Crystal  Space group  System  Functional  Remark  Area-specific tunnel resistance at V = 0 [log₁₀ of Ω cm²]
K2Mg3S4  P2/c  -  Kwant, on bands from HSE06 with spin-orbit coupling  or more, for an indirect gap, without phonons  5
In2Ge2O7  Fd-3m  -  Kwant, on bands from HSE06 with spin-orbit coupling  or more  5
chalcopyrite ZnGeP2  I-42d  donors: 5, acceptors: 5, bias: 0.7  Kwant, on bands from HSE06 with spin-orbit coupling  or more, for an indirect gap, without phonons  5
HfSnO4  P2/c  -  Kwant, on bands from HSE06 with spin-orbit coupling  or more  5
Mg4SiS6  Cc  -  Kwant, on bands from HSE06 with spin-orbit coupling  or more  5